Computed values

1. Al(EtCp)Cl2 adsorbed on Al-terminated NiAl(100): rev-vdW-DF2 (remark: an adsorbate's ring lies on the surface, and has nearly left its metal) shortest bond from adsorbate Al to surface Al 2.58 Å, nearest surface Al distance from adsorbate C 2.04 Å, nearest surface Al distance from adsorbate Cl 2.37 Å, length of the longest C-C bond within the adsorbed species 1.59 Å, Al-C bond length of the adsorbed species 2.32 Å, longest Al-Cl bond length in the adsorbate 2.37 Å